We ran DFT-PBEsol on RhIn2 [I4/mcm, tetragonal] and found that its C44 is 48.45 GPa, its Drude plasma energy ħω_p averaged over directions is 6.625 eV, its basal-plane Drude plasma energy ħω_p is 7.257 eV, its unscreened plasma frequency along c is 5.135 eV, its bulk resistivity × MFP, directional mean is 9.391 10⁻¹⁶ Ω m² and its product of resistivity and electron mean free path in the ab plane is 7.954 10⁻¹⁶ Ω m².
We ran r²SCAN-L on Mg2AgPtSb2 [P-4m2, tetragonal] and found that its calculated energy band gap is 0.00 eV.
We ran DFT-PBEsol on In5Ga2P3Sb4 [R3m, rhombohedral] and found that its G_Hill is 22.81 GPa, its Hill-averaged Young's modulus is 59.48 GPa, its C11 is 79.21 GPa, its C12 is 35.74 GPa, its C13 is 31.22 GPa and its C33 is 102.2 GPa.
We ran hybrid DFT (HSE06) on CrB4 [Immm] (+1.6% uniaxial strain along [100], other dimensions held) and found that its calculated energy band gap is 0.00 eV.
We ran PBEsol+DMFT on Ca2RuIrGaSi [Pmm2, orthorhombic] and found that its highest long-lived on-site d-electron moment in the paramagnetic (PM) phase is 0.000 Bohr magnetons, its highest instantaneous on-site magnetic moment of the d electrons is 1.388 Bohr magnetons and its QP mass enhancement is 1.043.
When ZnIn2SiP4 [I-42m, tetragonal] is calculated with MACE-MPA-0+D3(BJ) (machine-learned potential), the volume per atom is 22.3 Å³ per atom.
When In3GaAs3Sb [Pm, monoclinic] (-1.5% uniaxial strain along [001]) is calculated with DFT-PBEsol (remark: doubtful: differences from other cells or methods may come from unequal k-meshes, smearings or other settings; without LO-TO splitting), the maximum zone-center phonon frequency (no LO-TO splitting) is 224 1/cm.
We ran PET-OMat-S (machine-learned potential) on Hf4Nb4InGa [Cmmm] and found that its lowest optical-branch frequency at the BZ center (negative for an imaginary mode) is 72.95 1/cm.
When InGa2AsBi2 [I-4m2, tetragonal] is calculated with PET-MAD-S 1.6 (machine-learned potential) (remark: without LO-TO splitting), the maximum zone-center phonon frequency (no LO-TO splitting) is 221 1/cm.
When KTl2TaO4 [Cm, monoclinic] (-1% biaxial strain in the (001) plane) is calculated with DFT-PBEsol, the energy difference ΔE with respect to the unstrained lattice is 0.678 meV per atom and the average in-plane stress (tensile positive) is -0.528 GPa.
When AuNiO2 [R-3m, rhombohedral] is calculated with HISS (remark: doubtful: the cell isn't fully relaxed), the volume per atom is 11.4 Å³ per atom.
We ran optB88-vdW on Sn2PtSSe5 [P3m1, trigonal] and found that its volume per atom is 24.7 Å³ per atom.
We ran MACE-MPA-0 (machine-learned potential) on MgCd2PClI2 [Pm] (remark: without LO-TO splitting) and found that its maximum zone-center phonon frequency (no LO-TO splitting) is 322 1/cm.
When Ga4N3As [Pmm2] is calculated with DFT (r2SCAN), the a is 3.371 Å, the cell length b is 6.851 Å, the length of lattice vector c is 4.731 Å, the density is 6.016 g/cm³ and the ⟨d_NN⟩ is 2.026 Å.
When Heusler HfPd2Sn [Fm-3m, cubic] is calculated with PET-OMat-S (machine-learned potential), the lowest optical-branch frequency at the BZ center (negative for an imaginary mode) is 80.10 1/cm.
We ran MACE-MPA-0 (machine-learned potential) on PtNi2Co3 [P4/mmm, tetragonal] and found that its lowest optical-branch frequency at the BZ center (negative for an imaginary mode) is 82.65 1/cm.
When Zr2Ti2GeSi [P4mm, tetragonal] (+2% biaxial strain in the (001) plane) is calculated with AM05, the volume per atom is 18.0 Å³ per atom.
We ran DFT-PBEsol on MgCdZnS3 [P3m1, trigonal] (-1.2% biaxial strain in the (0001) plane) and found that its calculated energy band gap is 1.66 eV.
We ran DFT (r2SCAN) on Mg4AsPN6 [Cm, monoclinic] and found that its density is 3.502 g/cm³, its ⟨d_NN⟩ is 1.815 Å, its a is 5.692 Å, its cell length b is 9.818 Å, its length of lattice vector c is 4.872 Å and its angle β between the conventional lattice vectors a and c is 90.19 °.
When In2AlGaSe6 [P1, triclinic] (at 4 GPa) is calculated with DFT-PBEsol (remark: doubtful), the mean electronic dielectric constant ε_∞ is 9.012 and the static refractive index n(0) averaged over directions is 3.002.
We ran mBEEF on Hf2InN [R-3m] and found that its calculated energy band gap is 0.00 eV.
When Ti2TaGeSi5 [C2, monoclinic] is calculated with r²SCAN+SOC, the formation energy is -0.47 eV per atom.
We ran N12 on Cd3Hg3Se5Te [P3m1, trigonal] (-0.5% biaxial strain in the (10-10) plane) and found that its energy difference ΔE with respect to the unstrained lattice is 0.363 meV per atom and its average in-plane stress (tensile positive) is -0.302 GPa.
We ran rev-vdW-DF2 on PdNb2S4Se2 [C2/m, monoclinic] and found that its formation energy is -0.94 eV per atom.
We ran BEEF-vdW on TiSeTe [P-3m1] and found that its lowest optical-branch frequency at the BZ center (negative for an imaginary mode) is 17.60 1/cm.
When YLu2F3Br6 [C2/m, monoclinic] (-1% uniaxial strain along [001]) is calculated with optB88-vdW, the calculated smallest direct gap is 3.534 eV.
We ran TM on MnO [R3m, rhombohedral] and found that its total magnetic moment per atom is 0.00 μB per atom.
When BaLuF5 [P4/mmm] is calculated with PET-MAD-S 1.6 (machine-learned potential), the G_Hill is 50.80 GPa, the Hill-averaged Young's modulus is 129.5 GPa, the C11 is 181.9 GPa, the C12 is 76.14 GPa, the C13 is 56.35 GPa and the C33 is 135.7 GPa.
When BVO4 [I41/amd, tetragonal] is calculated with TASK, the calculated energy band gap is 1.51 eV.
When IrCu2 [Immm, orthorhombic] is calculated with r²SCAN+SOC, the formation energy is 0.15 eV per atom.
We ran AM05 on Ca2Zn2Sb2O [P63/mmc, hexagonal] and found that its formation energy is -1.05 eV per atom.
When MnAu2 [I4/mmm, tetragonal] (on the lattice of TiAu2) is calculated with PBEsol+SOC, the density of states N(E) averaged over approximately E_F ± 0.2 eV is 0.340 states/eV per atom, the largest local magnetic moment (spin contribution) is 3.832 Bohr magnetons and the largest single-atom μ_orb (magnitude) is 0.015 Bohr magnetons. Measurements on unstrained MnAu2 (tetragonal, I4/mmm) find an ordered moment of 3.04 μB (for Mn, 290 K).